We ran r²SCAN on SrAuTeF (P4/nmm) and found that its ΔHf is -2.0 eV/atom.

When NiSr3N2O (P4/mmm, #123) is calculated with LDA (remark: not the ground state), the DOS within ~0.2 eV of EF is 0.389 states/eV per atom, the spin polarisation in the vicinity of the Fermi level is 3.34 % and the largest local spin magnetic moment μ_spin is 0.770 μB.

We ran MACE-MPA-0 (machine-learned potential) on FePd3 (I4/mmm) (remark: without LO-TO splitting) and found that its highest optical phonon frequency at Γ is 200 cm-1.

We ran GW (G0W0 from PBE) on PbRbAs (P63mc, #186) (remark: doubtful: the result may have an error that comes from the set-up or the analysis) and found that its calculated band-gap energy is 0.6 eV.

When C10H7F2N3O (P-1, #2) (under 1 GPa) is calculated with r2SCAN+rVV10 (remark: doubtful), the average electron effective mass is 8.90 mₑ.

We ran OFR2 on Au3Zr2Y (P4/mmm, #123) and found that its ΔHf is -0.6 eV/atom.

When ordered Mg0.125Hg0.5Zn0.375Te (P3m1, #156) is calculated with HSE06, the calculated direct band gap is 0.830 eV.

We ran rVV10 on C2H7N3O2 (P-1, #2) (-2.4% (010) biaxial strain) and found that its average electron effective mass is 3.43 mₑ.

When NpCs2Cl6 (Fm-3m, #225) is calculated with PET-OMat-S+D3(BJ) (machine-learned potential), the V/N is 33 Å³ per atom.

When germanium tetrafluoride (C2/c, #15) is calculated with HSE06+D3, the lattice constant a is 9.183 Å, the unit-cell edge length b is 4.477 Å, the lattice constant c is 8.563 Å, the D_calc is 3.149 g/cm3, the average distance from each atom to its closest neighbor is 1.690 Å and the β (conventional cell) is 117.1 degrees. In experiments on GeF4 (phase not stated), the density is 3.148 g/cm³ (78 K).

When Cu3Hg5 (P4/mmm, #123) is calculated with LDA (remark: doubtful: it relaxed to a cell whose proportions differ from the given one's by over 8%), the V/N is 17 Å³ per atom.

When Zr5S4 (I4/m, #87) (+1.5% (001) biaxial strain) is calculated with WC, the DOS within ~0.2 eV of EF is 0.746 states/eV per atom.

When Co5AlCu (I4mm) (+0.8% biaxial strain in the (001) plane) is calculated with HSE06 (remark: doubtful: the cell isn't fully relaxed), the V/N is 12 Å³ per atom.

We ran SevenNet-0 (machine-learned potential) on Rh4Co4W (Cm, #8) (+2% (100) biaxial strain) and found that its ⟨σ∥⟩ (tension positive) is 7.023 GPa.

When C6H6BIO2 (P-1) (at 0.5 GPa) is calculated with r²SCAN, the hole effective mass mh* harmonically averaged over directions is 3.424 mₑ.

We ran r²SCAN on Ru2Ta3 (R-3m, #166) and found that its V/N is 17 Å³ per atom.

When ordered PbCdSe0.5Te1.5 (Pmm2, #25) is calculated with LDA (remark: doubtful: it includes the strain energy of another functional's geometry), the ΔHf is -0.3 eV/atom.

When Cd2GeO4 (Pbam) is calculated with r²SCAN, the polycrystalline transverse sound velocity is 2.830 km/s and the θD from elastic constants is 418.3 K.

When Re3V4 (I4/mmm, #139) is calculated with PET-OMAD-S (machine-learned potential), the Voigt–Reuss–Hill shear modulus is 103.3 GPa, the VRH Young's modulus is 273.2 GPa, the second-order elastic constant C11 is 414.7 GPa, the second-order elastic constant C12 is 170.5 GPa, the second-order elastic constant C13 is 183.2 GPa and the second-order elastic constant C33 is 404.2 GPa.

We ran HSE06 on Ca2BiNbO6 (C2/m) (-3% uniaxial strain along [010], other dimensions held) and found that its average distance from each atom to its closest neighbor is 2.071 Å, its minimum first-shell distance around Ca is 2.313 Å and its longest Ca bond length in the first coordination shell is 2.404 Å.

We ran r²SCAN on Ni4Sr2Si3 (I-4m2, #119) (lattice fixed to that of Sr2Pt4Si3) and found that its average distance from each atom to its closest neighbor is 2.594 Å and its first-shell ⟨d⟩ at the Ni site is 2.450 Å.

We ran GGA-PBEsol on Ag3K3SbAs (R3m, #160) (under 3 GPa) and found that its median optical transition energy is 2.591 eV.

We ran HSE06 on Ti3Y5N8 (I4/mmm, #139) (C2/m ordered phase, 58% dissimilar pairs) and found that its DOS within ~0.4 eV of EF is 0.216 states/eV per atom.

We ran r²SCAN on HfRb4Te4 (I-42m, #121) and found that its calculated band-gap energy is 2.4 eV.